{"compound": "interstitial B segregated to the Al3Sc(111)/WC-structured TaN(0001) interface with Ta termination of the TaN", "system": "Γ = 1/0.87 atoms/nm², 1:4 interface supercell, twisted by 0°, TaN lattice strained -1.6% and -1.6%", "method": "DFT-PBEsol", "remark": "not checked against measurements; an idealized interface, with no sites tried inside the TaN", "segregation energy from an interstitial site in bulk Al3Sc (negative if bound) (most stable site) [eV]": -0.91}
{"compound": "interstitial N at the Σ5 (310)[001] symmetric tilt grain boundary in L12 Al3Sc", "system": "solute in its most stable interstitial site, area per solute 1.06 nm²", "method": "DFT-r2SCAN", "remark": "not checked against measurements", "segregation energy from an interstitial site in bulk Al3Sc (negative if bound) [eV]": -1.18}
{"compound": "interstitial N at the coincidence interface of Al3Sc(111) with N-terminated TiN(111)", "system": "Γ = 1/0.87 atoms/nm², 1:4 interface supercell, twisted by 0°, TiN lattice strained -3.4% and -3.4%", "method": "DFT-PBEsol", "remark": "not checked against measurements; an idealized interface, with no sites tried inside the TiN", "segregation energy from an interstitial site in bulk Al3Sc (negative if bound) (most stable site) [eV]": 0.03}